Calculated properties

At the PET-OMat-S (machine-learned potential) level, Zr4FeAg in P4/mcc (remark: without LO-TO splitting) shows a highest zone-center phonon of 256 cm-1. At the DFT (PBEsol) level, MgCdZn3Te5 in R3m (remark: without LO-TO splitting) shows a highest zone-center phonon of 280 cm-1. At the PET-OMAD-S (machine-learned potential) level, YTaAl in P4/nmm (remark: without LO-TO splitting) shows a highest zone-center phonon of 307 cm-1. According to DFT (PBEsol), Ta3VN4 in P-6m2 (remark: without LO-TO splitting) has a highest zone-center phonon of 644 cm-1. At the SevenNet-l3i5 (machine-learned potential) level, Pb4SnSe2Te3 in C2/m (remark: without LO-TO splitting) shows a highest zone-center phonon of 135 cm-1. At the EAM (force field) level, Ag7Cu3 in P4mm (remark: without LO-TO splitting) shows a highest zone-center phonon of 215 cm-1. At the MACE-MPA-0+D3(BJ) (machine-learned potential) level, VCdI4 in C2/m (remark: without LO-TO splitting) shows a highest zone-center phonon of 209 cm-1. At the DFT (PBEsol) level, Pd3Cu in P63/mmc (remark: without LO-TO splitting) shows a highest zone-center phonon of 247 cm-1. According to PET-MAD-S 1.6+D3(BJ) (machine-learned potential), HfSn3S5Se3 in Pm (remark: without LO-TO splitting) has a highest zone-center phonon of 334 cm-1. According to DFT (PBEsol), CoPbO6At in P312 (remark: without LO-TO splitting) has a highest zone-center phonon of 572 cm-1. At the DFT (PBEsol) level, YTaN2O in Pmc21 (remark: without LO-TO splitting) shows a highest zone-center phonon of 877 cm-1. At the DFT (PBEsol) level, MnFeHfSi2 in I-4m2 (remark: without LO-TO splitting) shows a highest zone-center phonon of 503 cm-1. At the PET-MAD-S 1.6 (machine-learned potential) level, FrNa2AsS4 in I-42m (remark: without LO-TO splitting) shows a highest zone-center phonon of 391 cm-1. At the DFT (PBEsol) level, Cs2MoOF5 in I4mm (remark: without LO-TO splitting) shows a highest zone-center phonon of 936 cm-1. According to DFT (PBEsol), LaCo2SiP in I4mm (remark: without LO-TO splitting) has a highest zone-center phonon of 377 cm-1. According to MACE-MPA-0 (machine-learned potential), HfV3C4 in R-3m (remark: without LO-TO splitting) has a highest zone-center phonon of 677 cm-1. At the PET-OMat-S (machine-learned potential) level, CaHgBr2 in R-3m (remark: doubtful: it relaxed to a cell whose proportions differ from the given one's by over 8%; without LO-TO splitting) shows a highest zone-center phonon of 223 cm-1. At the DFT (PBEsol) level, Sc5RuAl4 in P4/mmm (remark: without LO-TO splitting) shows a highest zone-center phonon of 323 cm-1. At the PET-OMat-S (machine-learned potential) level, Ti4Fe5Ga in P4/mmm (remark: without LO-TO splitting) shows a highest zone-center phonon of 372 cm-1. At the DFT (PBEsol) level, La6Co2Ni in P-31m (remark: without LO-TO splitting) shows a highest zone-center phonon of 162 cm-1. According to DFT (PBEsol), Hf3Ti3GeSi2 in P-62m (remark: without LO-TO splitting) has a highest zone-center phonon of 363 cm-1. According to PET-OMAD-S (machine-learned potential), HfTaAu in P4/nmm (remark: without LO-TO splitting) has a highest zone-center phonon of 156 cm-1. At the DFT (PBEsol) level, Mo3GeSi5 in Imm2 (remark: without LO-TO splitting) shows a highest zone-center phonon of 431 cm-1. At the DFT (PBEsol) level, LaY4Al5 in P4/mmm (remark: without LO-TO splitting) shows a highest zone-center phonon of 236 cm-1.